monolayer α-In₂Se₃-type AlInSe₃ whose planes run Se, Al, Se, In, Se from the bottom, polar start, lower cation fourfold and upper cation sixfold coordinated, relaxed by PBEsol with spin-orbit coupling (remark: not checked against measurements; another form is lower than the polar one) -> VBM at Γ relative to the vacuum level above -6.032 eV, CBM energy at the Γ point referenced to the top-surface vacuum level -5.146 eV
180°-rotated stack of CdI₂-type monolayer ZnBr₂ on monolayer HfSe₂ with AbC BaC registry, stacking written from the bottom layer up, anion sites capitalized, lattice mismatch fully accommodated by strain by optB86b-vdW (remark: not checked against measurements) -> VBM relative to the vacuum level above -5.569 eV, vacuum-aligned CBM (top-side vacuum reference) -5.082 eV
5-layer stack of InSe in AbbA BccB CaaC BccB CaaC stacking, stacking notation starts at the bottom, capitals mark anions by rev-vdW-DF2 with spin-orbit coupling (remark: not checked against measurements) -> VBM energy at 0.12 of the way from Γ to K, with the vacuum level above the slab set to zero -5.563 eV, contribution of layer 1 from the bottom to the valence band maximum 11 %, contribution of layer 2 from the bottom to the valence band maximum 23 %, contribution of layer 3 from the bottom to the valence band maximum 29 %, contribution of layer 4 from the bottom to the valence band maximum 25 %, contribution of layer 5 from the bottom to the valence band maximum 12 %
R-type WSi₂N₄ bilayer with AbBcBbA BcCaCcB stacking, under +2% biaxial strain, stacking listed bottom to top, anions in uppercase by HSE06 on r2SCAN+rVV10 geometries (remark: not checked against measurements) -> VBM at Γ relative to the vacuum level above -5.182 eV, contribution of layer 1 from the bottom to the valence band maximum 96 %, contribution of layer 2 from the bottom to the valence band maximum 4 %, K-point conduction-band minimum (CBM) measured from the upper-surface vacuum level -3.162 eV, CBM weight on layer 1 from the bottom 0.00 %, CBM weight on layer 2 from the bottom 100 %
PtS₂(1L)/Al₂Te₃(1L) stack (polar Al₂Te₃, α-In₂Se₃ prototype), (2×2)/(√3×√3)R30° supercell, polar layer strained to match, polarization pointing away from PtS₂ on its octahedral side by optB86b-vdW (remark: not checked against measurements) -> VBM relative to the vacuum level above -5.906 eV, vacuum-aligned CBM (top-side vacuum reference) -5.038 eV
AbA–BcB stacking of bilayer WSSe with its S-W-Se sheets in S-to-S contact, out-of-plane pressure of 4 GPa, stacking labeled bottom to top, anions in uppercase by HSE06 on r2SCAN+rVV10 geometries (remark: not checked against measurements) -> VBM at Γ relative to the vacuum level above -4.705 eV, contribution of layer 1 from the bottom to the valence band maximum 46 %, contribution of layer 2 from the bottom to the valence band maximum 54 %, K-point conduction-band minimum (CBM) measured from the upper-surface vacuum level -3.428 eV, CBM weight on layer 1 from the bottom 100 %, CBM weight on layer 2 from the bottom 0.00 %
heterobilayer of ZrSSe over ZrS₂, stacked AbC BaC, with atomic planes Se, Zr, S from the bottom up in the upper layer, stacking written from the bottom layer up, anion sites capitalized, lattice mismatch fully accommodated by strain by rev-vdW-DF2 (remark: not checked against measurements) -> VBM relative to the vacuum level above -5.949 eV, vacuum-aligned CBM (top-side vacuum reference) -5.507 eV
bilayer of GaSe-type GaInSe2 (Se-Ga-In-Se from the bottom) on GaSe-type GaInSe2 (Se-In-Ga-Se from the bottom) in AbbA BccB stacking, stacking notation starts at the bottom, capitals mark anions by HSE06 on r2SCAN+rVV10 geometries (remark: not checked against measurements) -> VBM energy at 0.14 of the way from Γ to K, with the vacuum level above the slab set to zero -6.216 eV, contribution of layer 1 from the bottom to the valence band maximum 50 %, contribution of layer 2 from the bottom to the valence band maximum 50 %, CBM energy at the Γ point referenced to the top-surface vacuum level -4.319 eV, CBM weight on layer 1 from the bottom 49 %, CBM weight on layer 2 from the bottom 51 %